Simulation summary

## ordered In0.5GaAl0.5O3 in Cm, #8
DFT (r2SCAN) results
remark: doubtful: the cell and its end members may not have kept one structure
energy of mixing from Ga3AlO6 and In3AlO6 in the Cm structure: -11.77 meV/atom